Computed values

Ba2Zn4BiP3 (space group C222, #21) was studied in HSEsol (remark: doubtful), where its ΔH_mix relative to BaZn2Bi2 (I4/mmm) and BaZn2P2 (I4/mmm) equals 30.16 meV per atom.
Within DFT (PBEsol), RbLi2Bi (space group R-3m, #166) is found to have a density of 4.156 g/cm^3, a mean nearest-neighbour distance of 2.968 Å, a lattice parameter a of 4.849 Å and a mean distance between the bismuth site and the 6 closest atoms of 2.824 Å.
Within r2SCAN meta-GGA, Sc4C3 (space group I-43d, #220) is found to have a lattice parameter a of 7.203 Å, a density of 3.837 g/cm^3 and a mean nearest-neighbour distance of 2.251 Å. As measured, Sc4C3 (I-43d) has a = 7.207 Å (anti-Th3P4 type).
Within DFT-LDA, MgBi2 (space group I4_122, #98) is found to have a C44 of 15.23 GPa and a Poisson's ratio (Voigt–Reuss–Hill average) of 0.353.
SnGe7As8Se8 (space group P2) was studied in HSE06+D3(BJ), where its computed band gap E_g equals 2.26 eV.
TaMo3 (space group Immm, #71) was studied in PET-OMat-S (machine-learned potential), where its ω_max(Γ) of the simulation cell equals 250.4 cm⁻¹.
ZnIn2S2Se2 (space group P1, #1) was studied in PET-OMat-S+D3(BJ) (machine-learned potential) (remark: without LO-TO splitting), where its top zone-centre optical mode equals 307 cm⁻¹.
VRh2Pt (space group P4/mmm, #123) was studied in DFT (PBEsol), where its lowest optical phonon frequency at Γ (imaginary shown as negative) equals 107.8 cm⁻¹, its phonon contribution to the basal-plane electrical resistivity at 300 K equals 17.94 μΩ·cm, its phonon-induced electrical resistivity in the c direction at 300 K equals 19.62 μΩ·cm, its λ_ep equals 0.392 and its mean free path of electrons at 300 K equals 5.482 nm.
Within vdW-DF3-opt2, scrutinyite (lead(IV) oxide) (+1% [100] uniaxial strain) is found to have a ΔE vs. the undeformed cell of 0.361 meV per atom and a uniaxial stress σ (positive in tension) of 0.848 GPa.
cesium hexafluoroaurate(V) (CsAuF6) (space group R-3m, #166) ((0001) plane strained biaxially by -0.5%) was studied in PBEsol+D3(BJ), where its mean atomic volume equals 17.6 Å³ per atom.
Within HSEsol, ordered In0.2Ga0.8P (space group I-4m2, #119) is found to have a computed minimum direct band gap of 2.104 eV.
AgNi2VS4 (space group P-42m, #111) (+1.2% [110] uniaxial strain) was studied in r2SCAN meta-GGA, where its mean atomic volume equals 20.7 Å³ per atom.